Compound, System, Theory, Remark, Result
gas-phase dissociative ionization e⁻ + MoO2EtCl → MoO2Cl + C2H5⁺ + 2 e⁻, -, B2GP-PLYP-D3(BJ)//ωB97X-D3(BJ), not checked against measurements, 0 K thermochemical threshold energy 11.05 eV
TaO2Cl → TaOCl + O (gas phase), -, CCSD(T)//ωB97X-D3(BJ), not checked against measurements; a ground state's spin is unsure; lacks the spin-orbit correction, BDE(0 K) 7.00 eV
Ti-doped tetragonal Hf0.5Zr0.5O2 (P42/nmc) with 6.25% of the cation sites substituted, "in-plane lattice fixed to the polar phase's (111) plane at -3% biaxial strain, most stable orientation of this phase, one Hf15Zr15Ti2O64 special quasirandom structure", r2SCAN, "not checked against measurements; the tetragonal cell is distorted, and is tetragonal only on average", one third of the trace of the optical dielectric tensor 4.84
ZnTe (zinc telluride), C at an interstitial site, HSE06, "a lower state may be missing; spin-orbit coupling matters here, and is left out; this method missed its lab check", ε(1+/0) − E_v 0.76 eV; E_c − ε(1+/0) 1.56 eV; ε(0/1-) − E_v 1.21 eV; E_c − ε(0/1-) 1.12 eV